Calculated properties

Formula; Space group; Method; Remark; ΔHf [eV/atom]
NiZn2Al; P63/mmc; LAK; doubtful: it includes the strain energy of another functional's geometry; -0.2
Yb3Ag2HgGe3; No. 46; SevenNet-l3i5 (machine-learned potential); -; -0.5
Ca2Cu3Zn; R-3m; MS0; doubtful: it includes the strain energy of another functional's geometry; -0.1
Si7C; Pm; HSE; doubtful: it includes the strain energy of another functional's geometry; 0.2